Computed values

- Mg2AsI6F(001) surface (P-1): DFT (r2SCAN) ionization potential 6.5 eV
- SiC(100) surface (Pnnm): DFT (r2SCAN) ionization potential 5.7 eV; vs expt.: SiC (phase not stated): ionisation energy = 6.46 eV (p-type; sum of electron affinity and band gap)
- BaAl2Sb4(100) surface (C2/m): r2SCAN+rVV10 ionization potential 2.8 eV
- 2H-TaTe2(0001) surface: r2SCAN+rVV10 ionization potential 5.2 eV